compound & case & theory & remark & result \\
\hline
glassy GeO2 & reaction Ge-O + HBr → Ge-Br + H-O of one molecule with one Ge-O bond, transition state for one 1.75 Å Ge–O bond chosen for a low TS energy, attacked Ge bonded to 4 O, leaving O bonded to 2 Ge with a bond angle of 127° & r²SCAN+rVV10 & a learned potential made the glass; the highest of 2 saddles & imaginary frequency ν‡ with the rest of the glass network frozen 67 cm^-1; r(Ge_attacked–O_leaving) 1.83 Å; internuclear distance r between the attacked germanium and the bromine of the attacking molecule 3.00 Å; r(Br_mol···H_transferred) 1.75 Å; distance of the transferred hydrogen atom from the leaving oxygen atom 1.15 Å \\
low-density amorphous SiO2 & reaction Si-O + H2 → Si-H + H-O of one molecule with one Si-O bond, at the TS of a reactive Si–O bond of 1.64 Å, one chosen for a low product, attacked Si bound to 4 O, leaving O bound to 2 Si, angle 134° to the bond & r²SCAN+rVV10 & the glass is a bond-switching model & imaginary frequency ν‡ with the rest of the glass network frozen 988 cm^-1; r(Si_attacked–O_leaving) 1.97 Å; distance between the attacked Si and the attacking H of the molecule 1.67 Å; distance between the molecule's attacking and transferred hydrogen atoms 1.05 Å; distance of the transferred hydrogen atom from the leaving oxygen atom 1.18 Å \\